Calculated properties

formula  symmetry  functional  result
GaPtSi  P4/nmm  SevenNet-l3i5 (machine-learned potential)  elastic constant C$_{44}$ 15.14 GPa; ν$_{VRH}$ 0.451; longitudinal wave speed c$_{L}$ in a polycrystal 3.642 km/s; aggregate shear-wave velocity V$_{S}$ 1.088 km/s; Debye temperature from elastic constants 143.3 K
CdPd$_{2}$W  R-3m  PET-OMAD-S (machine-learned potential)  elastic constant C$_{44}$ 50.02 GPa; max. Γ phonon freq. (computed cell) 198.6 cm^-1; ν$_{VRH}$ 0.393; longitudinal wave speed c$_{L}$ in a polycrystal 4.154 km/s; aggregate shear-wave velocity V$_{S}$ 1.743 km/s; Debye temperature from elastic constants 234.0 K